First-principles data

A complex of a substitutional Mo impurity at the In site and a substitutional Ga impurity at the In site in cubic indium sesquioxide (charge +1, spin 1, on the In site with 6 O at a mean 2.18 Å and the In site with 6 O at a mean 2.19 Å, about C1 symmetry, nucleus: In with 6 O at 2.12 to 2.25 Å, 3.32 Å from the atom with the most spin) was studied in r2SCAN on HSE06 geometries (remark: the isotropic part lacks core polarization), where its A_iso(¹¹⁵In) equals 143 MHz and its b(¹¹⁵In) (A∥ = a + 2b) equals 1.83 MHz.
An In-on-P antisite in zinc-blende indium monophosphide in F-43m (charge 0, spin 1, about C3v symmetry, nucleus: In with 4 In at 2.65 to 2.79 Å, part of the defect and with the most spin) was studied in r2SCAN on HSE06 geometries (remark: the isotropic part lacks core polarization; in a test radical the isotropic part was over 25% off the all-electron value), where its A_iso(¹¹⁵In) equals -211 MHz and its b(¹¹⁵In) (A∥ = a + 2b) equals -72.5 MHz.